DFT results

Pt$_{2}$Si$_{3}$ (platinum silicide) (P6$_{3}$/mmc, no. 194) was studied in r2SCAN, where its volume per atom equals 15.9 Å³ per atom.